Calculated properties

lanthanum scandium oxide (LaScO3) (P6_3/mmc); DFT-PBEsol; lattice parameter a: 3.736 Å; c: 12.22 Å; crystallographic density Dx: 5.210 g/cm^3; mean nearest-neighbour distance: 2.122 Å; minimum first-shell distance around Sc: 2.019 Å; distance from scandium to the furthest atom in its first coordination sphere: 2.157 Å [experiment: LaScO3 (perovskite, Pnma): density 5.786 g/cm³ (from unit-cell volume)]
ordered Cd0.25Mg0.75O (P3m1); PET-OMat-S (machine-learned potential); lowest optical-branch frequency at the BZ center (negative for an imaginary mode): 67.39 cm^-1
aluminum orthotantalate (AlTaO4) (P1), Cm ordered phase, 62% dissimilar pairs; DFT-PBE; energy relative to the Cmc21 ordering: -73.96 meV/atom
Ge2Sb2S5 (Cm), biaxially strained by +1% in the (001) plane; DFT-r2SCAN; lattice parameter a: 12.41 Å; lattice constant b: 5.532 Å; c: 8.658 Å; crystallographic density Dx: 4.148 g/cm^3; mean nearest-neighbour distance: 2.474 Å; minimum first-shell distance around S: 2.355 Å
yttrium indium nitride (Y3InN4) (Pm-3m); PET-MAD-S 1.6 (machine-learned potential); bulk modulus B: 158 GPa
intermetallic Co2Pd2Ni (R3m); PET-OMat-S (machine-learned potential); mean atomic volume: 12.8 Å^3/atom
ordered GeS0.5Se0.5 (R-3m); revPBE; bulk modulus B: 61 GPa
vanadium rhenium telluride (VReTe4), nanosheet; DFT (LDA); CBM depth below vacuum: 4.34 eV
B1 indium monoantimonide; DFT (LDA); D(E) averaged from about 0.2 eV below to about 0.2 eV above EF: 0.591 states/eV per atom; mean carrier speed at the Fermi energy: 10.52 10⁵ m/s
PbGe5C6 (P3m1); PBEsol+D3; theoretical direct gap Eg,dir: 1.297 eV
LaCaAlTiO6 (F-43m); SevenNet-0 (machine-learned potential); bulk modulus B: 183 GPa
In2PBi (R3m); DFT-PBEsol; crystallographic density Dx: 6.235 g/cm^3; mean nearest-neighbour distance: 2.642 Å; lattice parameter a: 4.428 Å; c: 22.10 Å; ⟨d⟩ from the Bi site to its 4 NNs: 2.850 Å